Q: What does SevenNet-0+D3(BJ) (machine-learned potential) give for CdSbO2F (P21/m) (remark: doubtful: the cell is unstable against strain in DFT)?
A: The Voigt–Reuss–Hill shear modulus is 13.24 GPa, the Young's modulus (Voigt–Reuss–Hill average) is 36.63 GPa and the ν_VRH is 0.383.